Computed values

CuGaInO₄ (Cm) by SevenNet-l3i5 (machine-learned potential) → volume 12.0 Å³/atom